Calculations on TiNiCuAl (space group F-43m) (-0.5% biaxial strain in the (001) plane) with EAM (force field) yield an E_strain of -0.053 meV/atom and a mean in-plane stress σ_∥ (positive = tensile) of 0.136 GPa. Calculations on Ba2ZnH6 (space group P-3m1) ((0001) in-plane biaxial strain of +1.2%) with GGA-PBEsol yield an E_strain of 1.304 meV/atom and a mean in-plane stress σ_∥ (positive = tensile) of 1.339 GPa. With r2SCAN+rVV10, we obtain for In2Ga2PSb3 (space group P3m1) (+1.6% uniaxial strain parallel to [0001]) an E_strain of 2.472 meV/atom and a longitudinal stress in uniaxial tension (+) or compression (−) of 1.678 GPa. Calculations on RuIn3 (space group P4_2/mnm) (+2% biaxial strain in (110), no Poisson relaxation) with optPBE-vdW yield an E_strain of 9.853 meV/atom and a mean in-plane stress σ_∥ (positive = tensile) of 3.294 GPa. Calculations on SrO3 (space group Aea2) (under +3% shear between [100] and [010]) with WC yield an E_strain of 1.268 meV/atom and a τ_shear of 0.952 GPa. Calculations on tetragonal perovskite SrHfO3 ((110) in-plane biaxial strain of -1.5%) with GGA-PBEsol yield an E_strain of 7.779 meV/atom and a mean in-plane stress σ_∥ (positive = tensile) of -6.315 GPa. Calculations on BAl4As4Sb (space group I-4m2) (under +1.5% shear between [100] and [001]) with DFT-LDA yield an E_strain of 0.799 meV/atom and a τ_shear of 0.794 GPa. Calculations on Cd3Hg2S5 (space group R3m) (-1% uniaxial strain along [0001]) with MS0 yield an E_strain of 0.671 meV/atom and a longitudinal stress in uniaxial tension (+) or compression (−) of -0.653 GPa. With r2SCAN+D4, we obtain for Ga2AlN2P (space group Imm2) ((100) in-plane biaxial strain of +1%) an E_strain of 2.815 meV/atom and a mean in-plane stress σ_∥ (positive = tensile) of 3.401 GPa. Calculations on 8H-SiC (space group P63mc) (+3% uniaxial strain along [0001]) with r²SCAN yield an E_strain of 15.73 meV/atom and a longitudinal stress in uniaxial tension (+) or compression (−) of 16.00 GPa. Calculations on ordered Mg0.25Zn0.75Te (space group P-43m) (+3% biaxial strain in (110), no Poisson relaxation) with MACE-MPA-0+D3(BJ) (machine-learned potential) yield an E_strain of 17.39 meV/atom and a mean in-plane stress σ_∥ (positive = tensile) of 2.897 GPa. Calculations on YPd (space group Cmcm) (+2.4% uniaxial strain parallel to [010]) with GGA-PBEsol (remark: doubtful) yield an E_strain of 3.528 meV/atom.